Computed values

| compound | space group | method | lowest ω_opt(Γ) (< 0 if imaginary) [cm^-1] |
|---|---|---|---|
| Ca1 Ir1 Ru1 Si2 | I4̄m2 | r2SCAN | 162.3 |